Compound, System, Functional, Remark, "W 4f7/2 binding energy (referenced to the Fermi level, calibrated to one measured line) [eV]", ΔBE(W 4f7/2) vs. the substrate peak [eV]
bare W(110), "surface W atom (bonded to 10 W, and to 2 C of the adsorbate; 0.2 Å above the adsorbate-free surface's top heavy atom) beside intact adsorbed HfCp(NMe2)3, coverage 0.88 per nm²", PBEsol ΔSCF on r2SCAN+rVV10 geometries, "its lab check passed, but had no case like this; partly dissociated, with a bond stretched by over 18%", 31.50, 0.11